Calculations on CH2CN(a) → CHCN(a) + H(a) on HfN(100)-Hf/N with RPBE//rev-vdW-DF2 (remark: not checked against measurements) yield a surface reaction energy ΔE, each adsorbate in its own cell of 0.05 eV.
Calculations on a pair made of a substitutional germanium impurity at the aluminum site and a substitutional zirconium impurity at the aluminum site (GeAl–ZrAl) in alpha-Al2O3 (charge -1, spin 1/2, about C3 symmetry, nucleus: Al with 6 O at 1.85 to 1.98 Å, 4.75 Å from the atom with the most spin, mean of 3 alike) with HSE06 yield a quadrupole coupling constant CQ(²⁷Al) of 2.31 MHz, an EFG asymmetry (Vxx − Vyy)/Vzz of 0.34 and a spin density integrated over the atom's Voronoi cell of 0.001 electrons.
With r2SCAN, we obtain for Mg at the coherent interface of Rh(111) with Ru(0001) (one solute atom per 0.75 nm², matched at 1:1 surface cells, rotated by 0°, Ru strained by -0.6% and -0.6%) (remark: this method missed its lab check; an idealized interface, with no sites tried inside the Ru; the host has moments that may be an artifact; the conductor would break within itself first) a Rice-Wang embrittlement energy per solute atom, signed negative for embrittlers and positive for cohesion enhancers, solute ending up on the Rh fracture surface of -0.67 eV and a work of separation with solute minus that without, per area (solute on the Rh side of the fracture) of -0.14 J/m2.
Calculations on the etch step F2(g) → F (on a further Br) + F (on the site's neighbour Br), with the surface's Si-Br parted (the first reaction of F2 near the Si-Si back bond of (*Si)2SiBr2; once the site has reacted with 1 Br2) on Si(100)-2×1 with the dangling bond of every dimer atom saturated by one Br (A_cell = 1.18 nm²) with HSE06-D3(BJ)//r2SCAN+rVV10 (remark: not checked against measurements; includes the strain of a crowded layer; one ligand starts as a bridge to another atom) yield a pre-reaction adsorption energy (negative = favorable) of 0.16 eV and an energy of the product state with respect to the non-interacting reactants of -1.70 eV.
With HSE06-D3(BJ)//r2SCAN+rVV10, we obtain for the ligand transfer F* + CCl4 → Cl* + CFCl3, which hands Cl to a top Ga atom (originally bonded to 3 F and 2 O) on fluorinated β-Ga2O3(010) with 11.6 F/nm² (1.37 nm² slab cell) (remark: not checked against measurements; the surface is metastable, as it has a lower form) an energy of the deepest well located, relative to the separated reactants of -1.16 eV.
Calculations on a pair made of a substitutional carbon impurity at the nitrogen site and a substitutional silicon impurity at the boron site (CN–SiB) in c-BN (charge +1, spin 1/2, about C3v symmetry, nucleus: C with 3 B at 1.56 to 1.57 Å and 1 Si at 1.74 Å, part of the defect and with the most spin) with r2SCAN on HSE06 geometries (remark: probably depends on the cell's size; in a test radical the isotropic part was over 25% off the all-electron value) yield an isotropic ¹³C hyperfine coupling constant of 62.2 MHz and an axial component b of the carbon-13 hyperfine tensor (A∥ = a + 2b) of 20.3 MHz.
Calculations on an Ir atom inserted into amorphous TiO2 (charge state q = +3, lowest-energy site per supercell, averaged over supercells) with r2SCAN (remark: this method missed its lab check; a learned potential made the glass) yield a dNN of Ir of 1.99 Å.
Calculations on diffusion of the Si vacancy along the coincidence interface of C54 TiSi2(001) with N-terminated wurtzite AlN(000-1) (matched at 4:9 surface cells, rotated by 0.1°, AlN strained by 2.5% and 1.9%, with a the shortest axis and c the longest) with r2SCAN (remark: this method missed its lab check; an idealized interface) yield a segregation energy relative to the same defect in bulk TiSi2 (negative = favourable) of -2.10 eV.